Calculated properties

tetragonal ZnNdSbO (space group P4/nmm, no. 129); HSEsol; E_f: -1.8 eV atom⁻¹
CuZnW2O8 (space group P1); r2SCAN+U with independent particles and r2SCAN+U's gap; high-frequency dielectric constant ε∞ in the independent-particle approximation: 5.96; abs. coeff. (589 nm): 1.52 per μm
cubic InLa3C (space group Pm-3m, no. 221), wavelength: 555, thickness: 200; DFT-PBEsol; minimum principal-axis plasma energy ħω_p,min: 2.85 eV; ωp,mid/ωp,max (principal values): 1; reflectivity at 555 nm: 53 %; quasi-static Q_LSPR (−ε1/ε2) at 555 nm: 0.16; CIELAB lightness: 78.3; colour coordinate a*: -2
trigonal Ir2Sc3 (space group P-3m1, no. 164); r2SCAN+rVV10; E_f: -0.9 eV atom⁻¹
β-Mn-type Al2W3C, (210)-oriented surface; DFT-r2SCAN; surface energy γ: 2.4 J m-2
orthorhombic ordered Cs0.75K0.25S (space group Immm, no. 71); a photodiode's simulation (drift-diffusion, with HSE06's gap and carriers and r2SCAN+rVV10's spectrum) (remark: for evenly absorbed light, since the calculation absorbs none); photodiode cut-off frequency: 0.147 GHz; saturation photocurrent density: 21.6 A/cm²
tetragonal Pd2NdO4 (space group I41/a, no. 88); Meep, on r2SCAN; image contrast of the mask's dense lines: 100 %; mask-induced best-focus difference between two pitches: 9.0 nm
trigonal ordered Ba0.5Sr0.5Fe2O4 (space group P-31m, no. 162); r2SCAN+U; density ρ: 4.59 g/cm3; formation energy ΔEcp relative to the most competing phases: -4 meV/atom